Calculations on wurtzite AlN with 16.7% Sc on the cation sublattice, the Sc atoms filling neighboring basal planes in turn (stress-free, Al40Sc8N48 cell, single domain) with HSE yield a stiffness tensor element c11 of 355 GPa, a stiffness tensor element c12 of 133 GPa, a stiffness tensor element c13 of 121 GPa, a stiffness tensor element c33 of 315 GPa and a stiffness tensor element c44 of 96 GPa.
Calculations on the reaction [C2F3O2]* + MoO2Cl2 → Cl* + [C2F3O2]MoO2Cl* at a full inhibitor layer of CF3COOH (bound by CF3COOH → C2O2F3* + ½ H2; 5.6 per nm²) on bare TiN(100) (1.78 nm² cell, gas at 10 Pa) with transition-state theory on optB88-vdW//r2SCAN+rVV10 (remark: not checked against measurements; from a constrained structure, not a true saddle; with estimated vibrations) yield an Arrhenius activation energy for reaction from the adsorbed state (400 °C) of 3.54 eV, a lg(k/s⁻¹) for the reaction starting from the adsorbed state, 400 °C of -15.9 and a decadic logarithm of the reaction probability per incident molecule at 400 °C of -30.8.
Calculations on the etch step (*Ge)(*GeH)2GeH + HCl(g) → (*Ge)(*GeH)GeHCl + *GeH2 (HCl breaking the Ge-Ge chain bond) on Ge(110), with one H on each top Ge atom (1.36 nm² cell) with r2SCAN+rVV10 (remark: its k-points omit Γ, so the gap may be too wide) yield a slab HOMO energy vs. vacuum before the reaction step of -4.97 eV and a LUMO level of the slab before the etch step (E_vac = 0) of -2.84 eV.
Calculations on Hf on Ge's site in alpha-GeSe in Pnma with r2SCAN+rVV10 with HSE06 band edges (remark: a further charge may be stable) yield an upper limit of the stable charge-state range of 2 e and a lowest stable charge state of 0.00 e.
Calculations on B2 ScCu (r2SCAN structure) with r²SCAN yield an average carrier speed at the Fermi level of 5.86 ×10⁵ m/s.
With HSE, we obtain for Se on S's site in free-standing monolayer 2H-WS2 (remark: a lower bound, as the guest's own compounds aren't counted; not checked against measurements) a neutral defect formation energy under W-rich conditions, with μ_Se referenced to solid Se of -0.97 eV and a neutral defect formation energy under S-rich conditions, with μ_Se referenced to solid Se of 0.40 eV.
With rev-vdW-DF2//r2SCAN+rVV10, we obtain for AlMe3 adsorbed on amorphous SiO2 with 4.1 Si-CH3 per nm² (coverage 0.69 per nm², reacted: split into AlC2H6 (on O) and CH3 (on Si), 1 Al-C bond opened) (remark: not checked against measurements; one small patch, and a learned potential made the glass; counts from the monomer, though the vapour can be largely dimers; other products may be lower) an E_ads for reactive adsorption from the gas phase (negative if exothermic) of -1.98 eV.
Calculations on an O atom (neighbours Ga at 1.84 Å (which has 4 O), Zn at 1.99 Å (4 O), Zn at 2.07 Å (5 O), Zn at 2.31 Å (5 O); 2.62 Å from the defect) at interstitial H (charge 0; as H on metal; nearest metals Zn at 1.7 Å, Ga at 2.1 Å, Ga at 2.6 Å, In at 2.9 Å and In at 3.3 Å) in amorphous InGaZnO4 (cooled at 3 K/ps) with HSE06 on r2SCAN geometries (remark: a learned potential made the glass; the structure isn't a minimum in HSE06; this form is never the stable one in HSE06) yield a s-like net spin within the atom's PAW radius of 0.003 electrons and a np↑ − np↓ within the atomic PAW sphere of 0.079 electrons.
With r2SCAN+rVV10, we obtain for the reaction Al(NH3)* + 3 F* → Al vacancy + AlF3(NH3)(g) at a top Al atom (originally bonded to 2 O and 2 F) on amorphous Al2O3 with 7.2 F per nm² (1.11 nm² cell) (remark: not checked against measurements; a state may be metastable; one patch of a glass that a learned potential made; the surface is metastable, as it has a lower form) a desorption energy of the volatile etch product of 2.72 eV.
Calculations on a phosphorus–gallium divacancy in zincblende gallium monophosphide in F4̄3m, no. 216 (in its lowest form at each charge) with r²SCAN (remark: not checked against measurements) yield a (1+/0) CTL above the VBM of 0.18 eV, a ∂(ε(+1/0) − E_VBM)/∂P of -18 meV/GPa and a pressure coefficient of EC − ε(+1/0) of -1 meV/GPa.
Calculations on the aqueous cleavage of the Si-N bond of Si(NH2)F2-N(SiH3)2 (a cluster model of silicon nitride) by HF with H3O⁺ (3 further explicit waters, etchant at 1 mol/L, its parts already together, associative path) with ωB97M-V/SMD//B3LYP-D4 (remark: this method missed its lab check; probably overstates the barrier, as another protonated group would leave first; ωB97M-V's Si-N barriers are far below those from measured etch rates) yield a Δ‡G at 25 °C (greatest increase from the reactants or any preceding local minimum) of 33.9 kJ mol⁻¹ and a log10 of the pseudo-first-order Eyring rate constant per bond in s⁻¹ at 25 °C and 1 mol/L preassociated etchant of 6.9.
With RPBE on r2SCAN geometries, we obtain for one impact of a neutral 50 eV Ar atom on fluorinated monoclinic HfO₂(1̄11) at a coverage of 18.3 F nm⁻² (incident along the normal, on a line that passes 1.14 Å from F 1.0 Å above the top and 1.30 Å from Hf 0.5 Å below the top, slab at 0 K) (remark: not checked against measurements; one trajectory, not a mean) a lasting energy change (of the relaxed slab holding the Ar and whatever left it, at rest, over the untouched slab and the free projectile) of 6.67 eV.
With TASK on r2SCAN+rVV10 geometries, we obtain for a wurtzite-phase Al₀.₇₅Sc₀.₂₅N (0001) layer between two grounded Hf (0001) contacts (8 cation planes thick, ordered alloy with zigzag chains of the rarer cation, hcp Hf strained to fit the film, single domain) (remark: the same calculation in HSE06 missed its lab check; an interface reacted) a Schottky barrier for electrons ΦBn (P away from the contact) of 1.32 eV, an electron injection barrier at the electrode to which the polarization points of 2.19 eV, a p-type Schottky barrier with polarisation pointing away from the interface of 3.51 eV and a depth of the valence-band maximum below the electrode Fermi level (P toward the interface) of 2.64 eV.
With scalar-relativistic Hartree-Fock, we obtain for an isolated neutral Tc–Pt atom pair (lowest electronic state found, classical scattering by the repulsive part of the potential, by centre-of-mass energy) (remark: not checked against measurements) a transport cross-section σtr at E = 100 eV of 5.03 Å², a transport cross-section σtr at E = 300 eV of 3.36 Å², a transport cross-section σtr at E = 1000 eV of 2.01 Å² and a transport cross-section σtr at E = 3000 eV of 1.13 Å².
Calculations on BaCuSn₂ in Cmcm, no. 63 (r2SCAN structure, axes c < a < b) with LAK + Boltzmann transport with a constant mean free path (remark: the same calculation in r2SCAN missed its lab check; so anisotropic that a polycrystal's value can lie far from the mean) yield an effective carrier density derived from the magnitude of the averaged Hall coefficient at 295 K of 15.4 ×10²² cm⁻³ and a ratio of Hall mobility to mean free path (in nm) at 295 K of 0.202 cm²/(V s).
Calculations on a surface Si atom (bonded to 3 Si, and to Al of the adsorbate; 0.1 Å above the adsorbate-free surface's top heavy atom) beside reacted Al(NMe2)3 (turned into C6H19AlN3 (with H from the slab, on Si)) on Si(100)-(2×1), with one H on each dimer atom (coverage 0.85 per nm²) with r2SCAN+rVV10 (remark: other products may be lower) yield a shortest Si–Si bond length of 2.37 Å, a largest bond length d(Si–Si) of 2.42 Å and a substrate–adsorbate bond distance d(Si–Al) of 2.49 Å.
Calculations on atomic carbon occupying a subsurface interstice of the stepped Ir(211) facet (1.4 C atoms/nm², most stable site 2.15 to 4.3 Å deep) with rev-vdW-DF2 yield a lowest of the three vibrational frequencies of C (host atoms fixed) of 583 cm^-1, a vibrational wavenumber of C in the frozen host (intermediate mode of three) of 593 cm^-1 and a wavenumber ν̃ of the highest of three localised carbon vibrations in a static lattice of 597 cm^-1.
Calculations on gallium-doped wurtzite Al₀.₇₅Sc₀.₂₅N (8.33% of cation sites) ((0001) film at +3% biaxial strain, one quasi-random Al32Sc12Ga4N48 cell) with r2SCAN+rVV10 yield a mean Bader charge on Al atoms of 2.49 e, a mean Bader charge on Ga atoms of 1.64 e, a mean Bader charge on Sc atoms of 1.90 e and a mean Bader charge on N atoms of -2.27 e.
With ωB97M-V//ωB97X-D3(BJ), we obtain for the gas-phase dissociative ionization e⁻ + InCl3(thf) → InCl2(thf) + Cl⁺ + 2 e⁻ (thf: tetrahydrofuran) (remark: not checked against measurements) an Eth (thermochemical, 0 K) of 17.00 eV.
With ωB97X-D3(BJ), we obtain for gaseous GeH2Ph⁻ (singlet, anion of: dihydrido(phenyl)germanium) a zero-point energy of 2.816 eV.
With r2SCAN+rVV10//rev-vdW-DF2, we obtain for HCN adsorbed on the Si-terminated C54 TiSi₂(111) surface (remark: the same calculation in rev-vdW-DF2 missed its lab check) a surface binding energy of the adsorbate, Eb (negative if bound) of -1.68 eV and a formation energy (gas-phase references: CH₄, NH₃, H₂) of 1.91 eV.
Calculations on an isolated slab with 4 metal-atom layers built from bulk P42/nmc ZrO₂ in the (110) orientation (indexed on a 3.6 × 3.6 × 5.2 Å cell, with 2 H2O taken up on each face per 26 Å² cell) with one-shot HSE06 on r2SCAN+rVV10 orbitals and geometries (remark: not checked against measurements; sensitive to the arrangement of H; the k-mesh can miss a band edge) yield an ionisation energy (mean of both faces) of 6.72 eV, an electron affinity referenced to the mean vacuum level of the two surfaces of 0.74 eV and a theoretical band-gap energy (counting any surface states) of 5.98 eV.
Calculations on Fe on Al's site at the antiphase boundary on (110) in IrAl in Pm-3m (with a shift of 1/2[1-11], after sliding sideways from the ideal structure) with r²SCAN yield a magnetic moment of Fe at the site nearest the fault plane of 3.31 μ_B and a magnetic moment of the iron atom at a site remote from the fault plane of 3.27 μ_B.
Calculations on Cr single atom on free-standing 1H-phase MoS₂ monolayer with one Re dopant occupying one Mo site (where it lands, in a periodic sheet of 81 atoms) with HSE06+rVV10 on r2SCAN+rVV10 geometries yield a highest occupied level relative to vacuum on the atom side of -4.50 eV and a lowest unoccupied level relative to vacuum on the atom side of -3.92 eV.
Calculations on polar orthorhombic (Pca21) Hf0.5Zr0.5O2 with N on 3.12% of the anion sites and compensating vacancies on 1.56% of the O sites ((001) film at 0% biaxial strain, one quasi-random Hf16Zr16O61N2 cell, single domain, axis 1 the long one and 3 along the polarization as counted from fluorite) with GGA-PBEsol (remark: not checked against measurements) yield a stiffness tensor element c44 of 81 GPa, a stiffness tensor element c55 of 84 GPa and a stiffness tensor element c66 of 117 GPa.
Calculations on an O atom (bonded to 1 Ga and 3 Zn; 2.97 Å from the defect) at an O vacancy holding one H (charge -1; as H on metal; the missing O was bonded to 2 Ga and 1 Zn; nearest metals Ga at 1.8 Å, Zn at 1.9 Å, Ga at 2.7 Å, Ga at 3.1 Å and Ga at 3.4 Å) in a-InGaZnO (In:Ga:Zn = 1:1:4) with r²SCAN (remark: not checked against measurements; a learned potential made the glass; it may ionize in a larger cell; metals trap two of the electrons, and in HSE06 such forms are almost never as stable as charge +1; without the cell's charged background, about 0.2 eV higher per unit of positive charge; with the core hole its sign may differ) yield an O 1s XPS binding energy shift (initial-state approximation) referenced to the mean of all O sites in the defect-free film of -0.14 eV and an O 1s binding energy shift in the initial-state approximation, relative to the same atom without the defect of -0.05 eV.
With r2SCAN+rVV10//rev-vdW-DF2, we obtain for the CCCCC* ⟶ CCC* + C2* dissociation on the mixed Ru/Si-terminated (110) facet of RuSi (CsCl type) (remark: the same calculation in rev-vdW-DF2 missed its lab check; the surface itself rearranges) an ETS − EIS, with the adsorbed reactant as initial state of 1.58 eV.
With ωB97M-V//ωB97X-D3(BJ), we obtain for the gas-phase dissociation c-C4F6⁺ → C4F5 (SMILES F[C]1C(F)=C(F)C1(F)F) + F⁺ (parent molecule: hexafluorocyclobutene) (remark: not checked against measurements) an energy of dissociation at 0 K of 11.49 eV.
Calculations on an adlayer of CN on Co/Si-terminated CoSi2(110) (1.21 nm² cell) with RPBE//rev-vdW-DF2 (remark: not checked against measurements) yield a mean formation energy per adsorbate at 10.7 per nm², referenced to CH₄(g), NH₃(g) and H₂(g) of 3.47 eV, a mean formation energy per adsorbate at 11.5 per nm², referenced to CH₄(g), NH₃(g) and H₂(g) of 3.61 eV and a mean formation energy per adsorbate at 13.2 per nm², referenced to CH₄(g), NH₃(g) and H₂(g) of 3.86 eV.
In the lab, AlAs (F-43m) shows a = 5.661 Å (zincblende, 298 K). Calculations on AlAs in F-43m with RPBE yield a lattice parameter along the a axis of 5.769 Å.
Calculations on a regular Si-Si bond with added 2 H near the interface of Si4O5N2 on Si(001) (1.0 Å into the Si from interface 1) with HISS (remark: one site in one model; not checked against measurements) yield an energy of the passivation reaction with respect to free H₂ molecules, for a Fermi level at the center of the Si bandgap (negative values exothermic) of -0.18 eV.
Calculations on the model's 2 O atoms bonded to four Hf and one Ta in the amorphous HfO2 in a stack of TaN(001)/a-HfO₂/TaN(001) stack with PBEsol on r2SCAN geometries (remark: atoms' shifts narrowly missed their lab check; one small model of the interface; the shift's zero is unsure by a few tenths of an eV) yield an O 1s ΔBE (initial state, mean) vs. the a-HfO₂ average at 3–5.5 Å from the metal of 0.34 eV, a minimum initial-state O 1s core-level shift relative to the mean line in amorphous HfO₂ 3 to 5.5 Å from the metal of 0.11 eV and a maximum initial-state O 1s core-level shift relative to the mean line in amorphous HfO₂ 3 to 5.5 Å from the metal of 0.57 eV.